First-principles data

free-standing (-111) slab of monoclinic (P21/c) ZrO2 with 6 cation layers, 2 H2O per face per 44 Å² cell, with 2 Al substituting Zr and 1 O vacancy in the same cell, dopants in the first cation layer by one-shot HSE06 on r2SCAN+rVV10 orbitals and geometries (remark: the same calculation in r2SCAN+rVV10 missed its lab check; includes a lasting rearrangement of the host) -> E_seg (referenced to the film center, negative if favorable) -1.056 eV per Al
a free-standing (110) film of 6 cation layers cut from rutile (P42/mnm) TiO2, 2×1 cell, bare, doped with 1 Al for Ti and 1 interstitial H per 38 Å² cell, dopants in the outermost cation layer by one-shot HSE06 on r2SCAN+rVV10 orbitals and geometries (remark: the same calculation in r2SCAN+rVV10 missed its lab check) -> E_seg (referenced to the film center, negative if favorable) -0.217 eV per Al